Calculated properties

Crystal  System  Theory  Remark  log10 of the per-bond transition state theory rate in s⁻¹ at 80 °C in 1 M etchant
reaction of the F⁻ ion with Si(SiH3)3-H (a cluster model of Si) in water that breaks the Si-H bond  explicit solvation by 4 further H2O, 1 mol dm⁻³ etchant, by an associative mechanism  r²SCAN-D4/SMD//B3LYP-D4  this method missed its lab check; the change with temperature is unreliable  -5.2